First-principles data

| formula | space group | system | functional | result |
|---|---|---|---|---|
| W5Ta4Co | P4/mmm | - | DFT (PBEsol) | net magnetic moment 0.1 μB per atom |
| Cu2SnTe3 | P21/m | lattice parameters set to Cu2TiTe3 values | r²SCAN+D3(BJ) | density of states within about 0.4 eV of the Fermi level 0.460 states/eV per atom |